- MgCu₅ (space group C2/m, monoclinic): r2SCAN meta-GGA average volume per atom 12 A^3/atom
- MgY₂ScC (space group P4/mmm, tetragonal), Hf_Sc, sublattice concentration 1/6: DFT (PBEsol) substitution energy E_sub 0.1 eV
- TeSe₂ (space group C2, monoclinic), neutral Oᵢ, tellurium-rich, 24 atoms/cell: rVV10 formation energy E_f -0.3 eV
- InSe (space group P-1): r²SCAN+D3(BJ) average volume per atom 27 A^3/atom
- SrMg₂Zn₂O₅ (space group C2/m, monoclinic): MACE-MPA-0 (machine-learned potential) elastic Debye temperature θD 405.4 K
- Bi3Sb3Se2Te7 (space group P1), neutral Se interstitial, 30-atom cell: r²SCANh calculated largest energy gap near the Fermi level 0.949 eV, calculated ε(lowest unoccupied) − ε(highest occupied) 0.949 eV
- Pt₃Pd₃GeSi₂ (space group P3, trigonal), neutral Vac_Pd, 27-site supercell: BEEF-vdW average DOS within approximately ±0.4 eV of the Fermi level 0.235 states/eV per atom
- In₂CrTeO₈ (space group Cmmm, orthorhombic), N_O (next to 1 Cr), sublattice concentration 1/16: r²SCANh calculated largest energy gap near the Fermi level 1.651 eV, calculated ε(lowest unoccupied) − ε(highest occupied) 1.651 eV, M_tot per cell 3 μ_B, maximum local spin moment 1.869 μ_B
- Zr₂PdGe₂ (space group P4/mbm, tetragonal): DFT (PBEsol) (remark: without LO-TO splitting) highest optical phonon frequency at Γ 278 1/cm
- Cs₂MgI₄ (space group I4/mmm, tetragonal), (1 0 0)-oriented surface, d_slab = 14.5 Å: DFT (PBEsol) E_vac − E_VBM 5.2 eV
- Rh₂NiAl₃ (space group P4/mmm, tetragonal), neutral Vac_Al (14-fold site), 24-site supercell: DFT-LDA average DOS within approximately ±0.4 eV of the Fermi level 0.330 states/eV per atom
- Li3Ag8 (space group C2/m): r2SCAN meta-GGA mean separation ⟨d⟩ between silver and its 12 closest neighbors 2.860 Å
- Nb₁₇FeS₁₈ (space group R3m, rhombohedral): DFT (PBEsol) average DOS within approximately ±0.4 eV of the Fermi level 0.541 states/eV per atom
- Hf₂NiAsP (space group P6₃/mmc, hexagonal): HISS calculated energy gap 0.0 eV
- NbIrCo (space group P63/mmc), (10-10) surface, 10.9 Å film: r2SCAN meta-GGA average nearest-neighbor distance ⟨dNN⟩ 2.429 Å, extent of the slab's atomic coordinates along the surface normal 9.522 Å, minimum atomic pair distance r_min 2.253 Å
- beta-MgMoO4 (space group C2/m), V substituting for Mo (site 2 of 2), 1 in 4: DD-RSH-CAM calculated ε(lowest unoccupied) − ε(highest occupied) 4.914 eV, M_tot per cell 1 μ_B, maximum local spin moment 0.636 μ_B
- Fe₂PtPd (space group P2/m, monoclinic), Ga_Fe (site 1 of 3), sublattice concentration 1/16: DFT (PBEsol) average DOS within approximately ±0.4 eV of the Fermi level 0.746 states/eV per atom, degree of spin polarisation around EF -45.24 %, M_tot per cell 48.85 μ_B, maximum local spin moment 2.947 μ_B
- Ba₂TiMnSe₆, (101̄0)-oriented slab, ca. 12 Å thick, outermost selenium exchanged for sulfur: HISS maximum local spin moment 3.647 μ_B
- TiMo₂Al₈ (space group Cm, monoclinic): DFT-LDA average DOS within approximately ±0.4 eV of the Fermi level 0.460 states/eV per atom
- Y₃Ru₂Zn (space group P4/mmm, tetragonal): PET-MAD-S 1.6 (machine-learned potential) E_form -0.4 eV atom⁻¹
- InSiO3 (space group P-31m): r²SCAN+D4 hole effective mass mh* harmonically averaged over directions 0.582 mₑ
- Ca₃PdCu (space group P2₁/m, monoclinic), (0 1 0)-oriented surface, d_slab = 6.3 Å: HSE06 hybrid DFT (remark: doubtful: it includes the strain energy of another functional's geometry) specific surface energy 0.7 J/m²
- Pd₇SeTe₈ (space group P3m1, trigonal), near configuration: PET-OMat-S (machine-learned potential) pairwise interaction energy ΔE_int (positive = repulsive) -0.101 eV
- Hf₅Zr₂C₇ (space group I4/mmm, tetragonal), N_C (next to 2 Hf and 4 Zr), dopant: N, 14.3%: HSE06 hybrid DFT average DOS within approximately ±0.4 eV of the Fermi level 0.106 states/eV per atom
- PdNi₂AuIn₆ (space group Pm, monoclinic): DFT-LDA average DOS within approximately ±0.4 eV of the Fermi level 0.289 states/eV per atom
- Te₂Se (space group R3m, rhombohedral), 2D form, 2 layers thick: HSE06+D3(BJ) calculated minimum direct band gap 0.970 eV, hole effective mass mh* harmonically averaged over directions 0.741 mₑ
- IrRh₆Zn (space group P4/mmm, tetragonal), Ag_Rh (next to 4 Ir and 8 Rh), sublattice concentration 1/24: DFT (PBEsol) average DOS within approximately ±0.4 eV of the Fermi level 1.030 states/eV per atom
- Sn₆SiO₈ (space group I4̄m2, tetragonal), Li_Sn, sublattice concentration 1/12: B1WC calculated ε(lowest unoccupied) − ε(highest occupied) 0.000 eV
- MnPdO₄ (space group P2₁/c, monoclinic), neutral Vac_O (next to 2 Mn and 1 Pd), 36-site supercell: LC-ωPBE (remark: doubtful) calculated largest energy gap near the Fermi level 6.601 eV, calculated ε(lowest unoccupied) − ε(highest occupied) 6.601 eV
- InSnBi, (100) film, about 9 Å thick: DFT (PBEsol) electron work function 4.0 eV
- HfVS₂Se₂ (space group Pm, monoclinic): r²SCAN+D3(BJ) average DOS within approximately ±0.2 eV of the Fermi level 0.301 states/eV per atom, degree of spin polarisation around EF 69.65 %, maximum local spin moment 1.337 μ_B
- WCl₃Br (space group C2/m, monoclinic), I_Cl (2-fold site), dopant: I, 4.17%: GW (G0W0@r²SCAN) (remark: doubtful) calculated largest energy gap near the Fermi level 1.222 eV, calculated ε(lowest unoccupied) − ε(highest occupied) 1.222 eV